First-principles data

amorphous InGaZnO4 (cooled at 3 K/ps), O atom (neighbours Zn at 1.95 Å (which has 4 O), In at 2.01 Å (4 O), In at 2.09 Å (5 O)), defect-free, quenched sample 2 by HSE06 ΔSCF on r²SCAN geometries (remark: not checked against measurements; a learned potential made the glass) -> O 1s chemical shift in binding energy, referenced to the average of all O sites in the defect-free film -0.22 eV